First-principles data

DFT-PBEsol predicts that ScMoN2 (space group Pmm2) has an electronic density of states near the Fermi level (within about 0.2 eV) of 0.683 states/eV per atom and a mean magnitude of the group velocity on the Fermi surface of 2.207 10⁵ m/s.
DFT-HSE06 gives ordered MnP0.25As0.75 (space group Pm) (uniaxial [001] strain of +3.6%, laterally clamped) an electronic density of states near the Fermi level (within about 0.2 eV) of 0.388 states/eV per atom, a spin polarization ratio near the Fermi energy of 1.51 % and a highest spin magnetic moment among all atomic sites of 3.465 μB.
DFT-PBEsol predicts that Sc2Cu2Ga (space group P4/mbm) (under uniaxial strain of +2.4% in the [110] direction) (remark: doubtful) has an electronic density of states near the Fermi level (within about 0.2 eV) of 0.710 states/eV per atom and a strain energy of 2.825 meV atom⁻¹.
DFT-PBEsol gives CoAg2Sn4 (space group C2/m) an electronic density of states near the Fermi level (within about 0.2 eV) of 0.367 states/eV per atom, a G_VRH of 39.74 GPa, a Young's modulus (Voigt–Reuss–Hill average) of 103.4 GPa, a polycrystalline Poisson's ratio ν (Hill average) of 0.301, a polycrystalline P-wave velocity of 4.018 km s⁻¹ and a vt (polycrystal) of 2.143 km s⁻¹.
r2SCAN+SOC gives Ta2GaC (space group R-3m) an electronic density of states near the Fermi level (within about 0.2 eV) of 0.463 states/eV per atom and a mean magnitude of the group velocity on the Fermi surface of 4.972 10⁵ m/s.
DFT-PBEsol gives ordered Cd0.5Zn2.5Ga2 (space group R-3m) an electronic density of states near the Fermi level (within about 0.2 eV) of 0.293 states/eV per atom, a C11 of 69.35 GPa, a C12 of 76.68 GPa, a C13 of 55.86 GPa, a C33 of 153.3 GPa and a C44 of 39.96 GPa.
SCAN gives B11 TiAu (space group P4/nmm) (+0.8% uniaxial strain along [001]) an electronic density of states near the Fermi level (within about 0.2 eV) of 0.501 states/eV per atom, a mean magnitude of the group velocity on the Fermi surface of 4.213 10⁵ m/s, a strain energy of 0.548 meV atom⁻¹ and a tension-positive uniaxial stress of 1.437 GPa.
r2SCAN+rVV10 predicts that CsCl-type FeSi ((111) biaxial strain, ε∥ = +1.5%, ε⊥ = 0) (remark: doubtful: the k-mesh, or the interpolation on it, may be too coarse) has an electronic density of states near the Fermi level (within about 0.2 eV) of 0.259 states/eV per atom and a mean magnitude of the group velocity on the Fermi surface of 1.574 10⁵ m/s.